Calculations on conduction electrons in LaAu3Sc4O12 (space group Im-3) with r2SCAN with spin–orbit coupling yield a S (900 K, doping 1e+18 cm⁻³) of -783 uV/K, a S (900 K, doping 1e+19 cm⁻³) of -585 uV/K, a S (900 K, doping 1e+20 cm⁻³) of -387 uV/K and a S (900 K, doping 1e+21 cm⁻³) of -196 uV/K. Calculations on CdZnO2 (space group Pmn2_1) with r2SCAN yield a formation energy from the elements of -1.38 eV atom⁻¹. With HSE06 with spin–orbit coupling, we obtain for holes in CsMgF3 (space group Pm-3m) a S (300 K, doping 1e+18 cm⁻³) of 711 uV/K, a S (300 K, doping 1e+19 cm⁻³) of 513 uV/K, a S (300 K, doping 1e+20 cm⁻³) of 318 uV/K and a S (300 K, doping 1e+21 cm⁻³) of 146 uV/K. With r2SCAN, we obtain for SrMg2WN4 (space group Pmn21) (at 300 K) a κ-weighted median phonon group velocity for transport along the most conductive direction of 3.0 km s⁻¹ and a median lifetime of heat-carrying phonons along the direction of highest thermal conductivity of 29 ps. Calculations on Ca5MgSe6 (space group C2/m) with r2SCAN+rVV10 yield a high-frequency edge of the phonon DOS of 279 cm⁻¹, a highest LO phonon frequency at Γ of 279 cm⁻¹, a first moment of the normalized phonon density of states of 155 cm⁻¹, a Debye temperature from the first moment of the phonon density of states of 298 K, a widest gap in the phonon density of states of 0 cm⁻¹ and an E_ZPE of 28.9 meV per atom. With r2SCAN, we obtain for rock-salt ZnO (space group Fm-3m) a 1D u_rms(Zn) at 298 K of 0.075 Å and a 1D u_rms(O) at 298 K of 0.080 Å. With r2SCAN, we obtain for NaPrO2 (space group I4_1/amd) (600 K) a κL along a of 2.9 W/m·K, a b-axis lattice thermal conductivity of 2.9 W/m·K and a lattice thermal conductivity along [001] of 2.8 W/m·K. Calculations on SrBPO5 (space group P3121) with r2SCAN yield a specific heat capacity at constant volume cV (T = 298 K) of 0.579 J/g·K. With r2SCAN+rVV10, we obtain for La2Hf2O5Te2 (space group I4/mmm) (remark: without LO-TO splitting) a highest Γ-point phonon frequency of 864 cm⁻¹. Calculations on HgAsP (space group R3m) with r2SCAN+rVV10 yield an average on-site IFC (Hg) of 11 N/m, an average on-site IFC (As) of 167 N/m and an average on-site IFC (P) of 164 N/m. Calculations on IrF4 (iridium(IV) fluoride) (space group Fdd2) (300 K) with r2SCAN yield a κL along a of 5.1 W/m·K, a b-axis lattice thermal conductivity of 5.9 W/m·K and a lattice thermal conductivity along [001] of 2.5 W/m·K. With r2SCAN and r2SCAN+rVV10, we obtain for Sr5SeS4 (space group C2/m) a high-frequency dielectric constant ε∞ of 4.39, an ionic part of the relative permittivity of 5.86, an optical refractive index of 2.09, a n_max − n_min of 0.001, a sub-gap reflectivity R of 0.125 and an αe of 35.2 Å³ per formula unit. Calculations on Ca5In2Sb6 (space group Pbam) with r2SCAN+rVV10 yield a Sb a-axis RMS displacement at 298 K of 0.109 Å, an rms vibrational amplitude of Sb in the b direction at 298 K of 0.108 Å and a r.m.s. amplitude of thermal vibration of Sb along the c-axis at T = 298 K of 0.109 Å. With r2SCAN, we obtain for chalcopyrite zinc tin diphosphide (space group I-42d) an implicit (volume expansion) part of the temperature derivative of the energy gap at 300 K of -0.09 meV/K, a lattice expansion contribution to the zero-point renormalization of the band gap of -25 meV and a lattice-expansion term of the band-gap renormalisation at 300 K of -38 meV. Calculations on AgGaTe2 (space group P-4m2) with r2SCAN+rVV10 (remark: may be too low, without LO-TO splitting) yield a high-frequency edge of the phonon DOS of 233 cm⁻¹. Calculations on PdSe2Br6 (space group P-1) with r2SCAN+rVV10 yield a first moment of the normalized palladium partial phonon density of states of 147 cm⁻¹, a first moment of the normalized selenium partial phonon density of states of 167 cm⁻¹ and a first moment of the normalized bromine partial phonon density of states of 100 cm⁻¹. With HSE06, we obtain for Co2V2O7 (space group C2/m) a high-frequency dielectric constant ε∞ of 4.95, an optical refractive index of 2.22, a n_max − n_min of 0.065, a sub-gap reflectivity R of 0.144 and an αe of 17.9 Å³ per formula unit. Calculations on conduction electrons in CsCu2Sc3Te6 (space group C2/m) with r2SCAN with spin–orbit coupling (remark: The undoped crystal's own electrons and holes change the coefficient by 10 μV/K or more up to 10¹⁹ per cm³ at 300 K, up to 10²⁰ at 600 K and up to 10²⁰ at 900 K, and the second set's often at heavier doping and lower temperature too. Those values, of which some even have their sign reversed, hang on the gap, and on giving electrons and holes the same relaxation time. r2SCAN usually makes a gap too narrow. HSE06 gives these bands a gap of 0.47 eV) yield a (S²σ/τ)_max at T = 300 K of 13 ×10¹⁰ W/(m K² s), a (S²σ/τ)_max at T = 600 K of 29 ×10¹⁰ W/(m K² s) and a (S²σ/τ)_max at T = 900 K of 39 ×10¹⁰ W/(m K² s). With r2SCAN+rVV10 and r2SCAN, we obtain for 3R-molybdenum(IV) telluride an elastic tensor component C11 of 128 GPa, an elastic tensor component C12 of 33.4 GPa, an elastic tensor component C13 of 13.9 GPa, an elastic tensor component C33 of 37.6 GPa, an elastic tensor component C44 of 15.1 GPa and an elastic tensor component C14 of 3.5 GPa. Calculations on calcite-type gallium orthoborate (300 K) with r2SCAN yield a phonon frequency below which 50% of the heat is carried of 123 cm⁻¹ and a phonon frequency below which 90% of the heat is carried of 285 cm⁻¹. Calculations on electrons in Hg2SnSe4 (space group I-4) with HSE06 with spin–orbit coupling yield a S (900 K, doping 1e+18 cm⁻³) of -357 uV/K, a S (900 K, doping 1e+19 cm⁻³) of -178 uV/K and a S (900 K, doping 1e+20 cm⁻³) of -65 uV/K. With r2SCAN+U and HSE06, we obtain for MnH2P2O7 (manganese dihydrogen pyrophosphate) (space group C2/c) a low-frequency dielectric constant of 6.8. With r2SCAN+rVV10 and r2SCAN, we obtain for GeI2 (space group P63mc) an elastic tensor component C11 of 43.7 GPa, an elastic tensor component C12 of 12.6 GPa, an elastic tensor component C13 of 8.4 GPa, an elastic tensor component C33 of 24.0 GPa and an elastic tensor component C44 of 6.4 GPa. With r2SCAN+U, we obtain for Fe2F5·2H2O (space group C2/c) a 1D u_rms(Fe) at 298 K of 0.090 Å, a 1D u_rms(O) at 298 K of 0.155 Å, a 1D u_rms(H) at 298 K of 0.197 Å and a 1D u_rms(F) at 298 K of 0.126 Å.